Crystal, Symmetry, System, Method, Remark, Result
trigonal Ga₃AlSe₄, "P3m1, No. 156", "I substituting for Se (ISe) (site 5 of 8), 1/24 substitution", OFR2, doubtful: it includes the strain energy of another functional's geometry, substitution energy 1.69 eV
rhombohedral Cu₄Al₃, "R3, No. 146", -, PET-MAD-S 1.6 (machine-learned potential), -, atomic volume 12.9 Å3/atom
tetragonal Cs₂AgF₅, "P4/mmm, No. 123", "neutral F vacancy defect (VF) (5-fold site), supercell size: 32 atoms", DFT (PBEsol), -, calculated largest eigenvalue gap in the neighborhood of the Fermi level 3.260 eV; calculated energy gap between occupied and unoccupied states 0.000 eV
tetragonal TaIr₄Al₅ (110) surface, "P4/mmm, No. 123", d_slab = 8.3 Å, PET-OMat-S (machine-learned potential), -, specific surface energy 1.88 J m-2
tetragonal Hf₂Ti₂BiSb (100) surface, "I4mm, No. 107", d_slab = 4.0 Å, DFT (r2SCAN), -, mean nearest-neighbour distance 2.804 angstrom; vertical distance between the film's topmost and bottommost nuclei 4.166 angstrom; closest atom–atom distance 2.718 angstrom
monoclinic Ba₂TaN₃ (001) surface, "C2/c, No. 15", d_slab = 13.2 Å, HSE12s, -, EA 1.31 eV
triclinic CaSb₂S₄, "P1, No. 1", "neutral Ca on the Sb site (CaSb) (site 2 of 4), supercell size: 28 atoms", DFT (PBEsol), -, calculated largest eigenvalue gap in the neighborhood of the Fermi level 1.197 eV; calculated energy gap between occupied and unoccupied states 0.000 eV
rhombohedral VRuCoSi₃, "R3m, No. 160", "neutral H in an interstitial position (Hᵢ), vs. pure elements, 24 atoms/cell", OFR2, doubtful: it includes the strain energy of another functional's geometry, ΔEf 0.29 eV
rhombohedral Ga₂Al₅As₂Sb₅, "R3m, No. 160", "neutral As on the Ga site (AsGa) (next to 4 Sb), supercell size: 42 atoms", DFT (r2SCAN), -, total magnetization of the cell 0.000 Bohr magnetons; largest on-site spin moment 0.000 Bohr magnetons
tetragonal Sr₂Mg₅Si₃, "P4mm, No. 99", "neutral Si on the Mg site (SiMg) (8-fold site), vs. pure elements, 30 atoms/cell", DFT (r2SCAN), -, ΔEf 0.56 eV
tetragonal Co₂Pt (110) surface, "I4/mmm, No. 139", d_slab = 9.3 Å, HISS, doubtful: it includes the strain energy of another functional's geometry, specific surface energy 1.26 J m-2
Sc8As4S3, C2/m, -, hybrid DFT (HSE06), -, DOS within ~0.4 eV of EF 0.347 states/eV per atom
rhombohedral MgTe, "R-3m, No. 166", "sheet, 2-layer-thick film", r2SCAN+D4, -, ionization potential (IP) 6.03 eV
tetragonal Sr₂Pd₃AuGa₄, "P-4m2, No. 115", "neutral Au self-interstitial (Auᵢ), supercell size: 30 atoms", hybrid DFT (HSE06), -, DOS within ~0.4 eV of EF 0.389 states/eV per atom
hexagonal Ta₂PdAl₃ (10-10) surface, "P6₃/mmc, No. 194", d_slab = 4.5 Å, DFT (r2SCAN), -, specific surface energy 2.32 J m-2
monoclinic Sc₅AsTe₅ (100) surface, "C2/m, No. 12", d_slab = 6.0 Å, SOGGA, -, work function 3.99 eV